Simulation summary

Crystal & Space group & System & Theory & Remark & Result & experiment \\
\hline
GaB2N2P & P3m1, No. 156 & at 4 GPa & DFT-PBEsol & - & electron effective mass m* 0.42 m₀ & - \\
Pb3Sn2ZnTe6 & P4mm & - & PET-MAD-S 1.6 (machine-learned potential) & - & cell volume per atom 33 A^3/atom & - \\
In2GaPSb2 & Imm2, No. 44 & - & PET-OMat-S (machine-learned potential) & - & bulk modulus B_0 45 GPa & - \\
PtCu4Al2 & R3m, No. 160 & - & PET-OMAD-S (machine-learned potential) & - & Voigt–Reuss–Hill shear modulus 59.63 GPa; isotropic Young's modulus in the Voigt–Reuss–Hill (VRH) scheme 156.5 GPa; C11 218.3 GPa; C12 103.3 GPa; C13 92.79 GPa; C33 233.4 GPa & - \\
Ga3AlAs4 & Amm2, No. 38 & at 8 GPa & DFT (LDA) & without LO-TO splitting & maximum zone-center phonon frequency (no LO-TO splitting) 410 1/cm & - \\
SnPb2SiGe4 & Amm2, No. 38 & - & DFT (LDA) & doubtful: the average over energy may be far from the value at the Fermi level itself, and can even change the other way & density of states within about 0.2 eV of the Fermi energy 0.060 states/eV per atom & - \\
Pt2CuAl6 & I4/mmm, No. 139 & - & MACE-MPA-0 (machine-learned potential) & - & lowest optical phonon frequency at Γ (imaginary shown as negative) 82.71 1/cm & - \\
GeSi4C4Sn & R3m, No. 160 & - & DFT (LDA) & - & density of states within about 0.2 eV of the Fermi energy 0.160 states/eV per atom & - \\
HfC2 & P6/mmm, No. 191 & - & rSCAN & - & density of states within about 0.2 eV of the Fermi energy 0.259 states/eV per atom; avg. Fermi velocity v_F 9.365 10⁵ m/s & - \\
Ba2PrMn3O9 & P-3c1, No. 165 & - & PBE+U & - & cell volume per atom 12 A^3/atom & - \\
Eu2SeTe & R-3m, No. 166 & - & SevenNet-l3i5 (machine-learned potential) & - & C44 28.54 GPa & - \\
hexagonal GeSb4Te7 & P-3m1, No. 164 & - & rev-vdW-DF2 & - & cell length a 4.308 Å; c-axis length 23.57 Å; crystallographic density D_x 6.369 g cm⁻³; nearest-neighbor distance averaged over all atoms 3.033 Å & a = 4.21, c = 23.65 Å (hexagonal), density = 6.503 g/cm³ (trigonal, calculated from lattice parameters) \\
Al6P5As & P3m1, No. 156 & on the lattice of Ga6P5As & HSE06@PBE & - & computed band gap 2.3 eV & - \\
HfTiO4 & P21, No. 4 & +0.5% uniaxial strain along [100] & DFT-PBE & doubtful & reciprocal of the direction-averaged inverse hole effective mass 2.951 m₀ & - \\
Mn2AuIn & P4/mmm, No. 123 & -1% biaxial strain in the (110) plane & MACE-MPA-0 (machine-learned potential) & - & E_strain 1.958 meV per atom; average in-plane stress (σ_xx + σ_yy)/2 (tensile > 0) -1.892 GPa & - \\
CdZn3O4 & I-42m, No. 121 & - & DFT-PBEsol & - & C33 149.3 GPa; C44 50.99 GPa; VRH Poisson's ratio 0.390; polycrystalline longitudinal sound velocity 5.402 km s⁻¹; transverse acoustic velocity v_T in polycrystalline form 2.295 km s⁻¹; Debye temperature derived from elastic moduli 330.0 K & - \\
AgCuCl2 & P3m1, No. 156 & +1.2% biaxial strain in the (0001) plane & GFN1-xTB (tight binding) & without LO-TO splitting & maximum zone-center phonon frequency (no LO-TO splitting) 257 1/cm & - \\
GeAs2S2Te2 & Imm2, No. 44 & at 2 GPa & DFT-PBEsol & - & cell volume per atom 23 A^3/atom & - \\
BaAg2Se2 & I4/mmm, No. 139 & - & PET-OMat-S (machine-learned potential) & - & cell volume per atom 26 A^3/atom & - \\
In2V2O3S3 & C2 & +0.8% biaxial strain in the (001) plane & DFT-PBE & - & maximum first-shell bond length around oxygen 2.146 Å; strain component in the direction normal to (001) -0.660 % & - \\
PtCo2Ni & P4/mmm, No. 123 & - & DFT-PBE & - & Drude plasma energy ħω_p along the c axis 6.544 eV; mean ρ_0 × λ over crystal directions 6.444 10⁻¹⁶ Ω m²; basal-plane ρλ 6.633 10⁻¹⁶ Ω m²; ρλ along the c-axis 6.095 10⁻¹⁶ Ω m² & - \\
Sn3SeTe2 & P-3m1, No. 164 & -1.2% biaxial strain in the (0001) plane & DFT-PBE & - & E_strain 1.917 meV per atom; average in-plane stress (σ_xx + σ_yy)/2 (tensile > 0) -0.809 GPa & - \\
MgZnSn2O6 & R3 & - & DFT-r2SCAN & - & electron effective mass m* 0.27 m₀ & - \\
Ag6GeMoS8 & Pm & - & r²SCAN+rVV10 & doubtful & reciprocal of the direction-averaged inverse hole effective mass 0.762 m₀ & - \\